Calculated properties

BaSrHf3S8 in Cm
functional: GGA-PBEsol
incompressibility: 54 GPa

AuGaSiSe4 in I-4
functional: GGA-PBEsol
incompressibility: 40 GPa

Mg2ZrZn6 in P6/mmm
functional: SevenNet-l3i5 (machine-learned potential)
incompressibility: 67 GPa

WNb5 in C2/m
functional: PET-OMat-S (machine-learned potential)
incompressibility: 185 GPa

CdIn2GeSb2As2 in Fmm2
functional: GGA-PBEsol
incompressibility: 50 GPa

Pb3HgSn2S6 in C2/m
functional: GGA-PBEsol
incompressibility: 46 GPa

BaCaGe2O6 in Fm-3m
functional: MACE-MPA-0 (machine-learned potential)
incompressibility: 167 GPa

Pb2Sn2TeSSe2 in Pm
functional: GGA-PBEsol
incompressibility: 39 GPa

TiW2C2 in Immm
functional: SevenNet-0 (machine-learned potential)
incompressibility: 255 GPa

CsNaZn2P2 in P-3m1
functional: GGA-PBEsol
incompressibility: 42 GPa

Mo3IrRhAl3 in P3m1
functional: PET-OMAD-S (machine-learned potential)
incompressibility: 200 GPa

TiZrSn2Bi2 in P4mm
functional: GGA-PBEsol
incompressibility: 87 GPa

RbLi2YCl6 in R-3
functional: GGA-PBEsol
incompressibility: 16 GPa

Nb8Ir in I4/mmm
functional: SevenNet-l3i5 (machine-learned potential)
incompressibility: 199 GPa

ZnSiN2 in R-3m
functional: GGA-PBEsol
incompressibility: 251 GPa

Cs2HgCl in Cmcm
functional: PET-OMat-S (machine-learned potential)
incompressibility: 8 GPa